Compound  Case  Method  Shortest adsorbate–surface Ti–Cu distance [Å]  Shortest adsorbate–surface Br–Cu distance [Å]  Largest Δr(Br–Ti) upon adsorption [Å]
TiBr4 adsorbed on the clean Cu(111) surface  molecular adsorption, coverage 1.14 nm⁻²  r²SCAN+rVV10  2.32  2.53  0.242